Computed values

crystal, space group, system, method, remark, result
SnMoTe4, -, two-dimensional crystal, optB86b-vdW, -, electronic DOS in a window of about ±0.2 eV centered on the Fermi energy 0.697 states/eV per atom
antiperovskite Sc3InN, -, "+2.4% biaxial strain in (111), no Poisson relaxation", r2SCAN, -, electronic DOS in a window of about ±0.2 eV centered on the Fermi energy 0.512 states/eV per atom; energy difference ΔE with respect to the unstrained lattice 16.66 meV/atom; avg. in-plane stress (+ = tension) 6.112 GPa
Hf4ZnGaN2, P-6m2, +3% uniaxial strain along [11-20], PBEsol, -, electronic DOS in a window of about ±0.2 eV centered on the Fermi energy 0.303 states/eV per atom; energy difference ΔE with respect to the unstrained lattice 9.355 meV/atom; longitudinal stress in uniaxial tension (+) or compression (−) 6.803 GPa
Au2Sb3, P63/mmc, on the lattice of Au2Bi3, HISS, -, electronic DOS in a window of about ±0.2 eV centered on the Fermi energy 0.446 states/eV per atom
cubic K2ZrTaC6, "Fm-3m, #225", -, HSE06, doubtful, electronic DOS in a window of about ±0.2 eV centered on the Fermi energy 0.479 states/eV per atom
fluorite-type PtSn2, -, "[110], [001] shear strain component = +4.5%", r2SCAN, -, electronic DOS in a window of about ±0.2 eV centered on the Fermi energy 0.323 states/eV per atom; mean Fermi velocity ⟨v_F⟩ 8.986 10⁵ m/s; energy difference ΔE with respect to the unstrained lattice 3.756 meV/atom; shear stress τ 1.216 GPa
monoclinic In4AlN3As2, "Cm, #8", fixed In4AlN3P2 cell, HSE06, -, electronic DOS in a window of about ±0.2 eV centered on the Fermi energy 0.039 states/eV per atom
Bi-IV, -, "biaxial ε_∥ = -0.75%, (010) plane", HSEsol+SOC, -, electronic DOS in a window of about ±0.2 eV centered on the Fermi energy 0.472 states/eV per atom
rhombohedral In2Ga2AsSb3, "R-3m, #166", uniaxial strain ∥ [0001]: -0.75%, PBEsol, doubtful, electronic DOS in a window of about ±0.2 eV centered on the Fermi energy 0.576 states/eV per atom
trigonal NbSi2O6, "P-31m, #162", -, mBEEF, -, electronic DOS in a window of about ±0.2 eV centered on the Fermi energy 0.657 states/eV per atom
tetragonal Ta6Mo, "I4/mmm, #139", external pressure of 1.5 GPa, WC, -, electronic DOS in a window of about ±0.2 eV centered on the Fermi energy 1.151 states/eV per atom
B2 WMo, -, "biaxial ε_∥ = -1%, (001) plane", r2SCAN, -, electronic DOS in a window of about ±0.2 eV centered on the Fermi energy 0.469 states/eV per atom; mean Fermi velocity ⟨v_F⟩ 6.623 10⁵ m/s; energy difference ΔE with respect to the unstrained lattice 5.686 meV/atom; avg. in-plane stress (+ = tension) -5.888 GPa
TaHfW4, C2/m, -, r2SCAN, -, electronic DOS in a window of about ±0.2 eV centered on the Fermi energy 0.599 states/eV per atom
rhombohedral Sr2Rh3Pt, "R-3m, #166", external pressure of 2.5 GPa, TASK, -, electronic DOS in a window of about ±0.2 eV centered on the Fermi energy 0.752 states/eV per atom
orthorhombic TiNb3C4, "Pmm2, #25", fixed TiNb3B4 cell, HSE06, -, electronic DOS in a window of about ±0.2 eV centered on the Fermi energy 0.358 states/eV per atom
orthorhombic BaSrPt2Pb6, "Amm2, #38", -, r2SCAN+SOC, -, electronic DOS in a window of about ±0.2 eV centered on the Fermi energy 0.340 states/eV per atom